Mg<sub>3</sub>CdHgSeTe<sub>4</sub> (Cm, no. 8); DFT-PBEsol; formation energy -0.63 eV per atom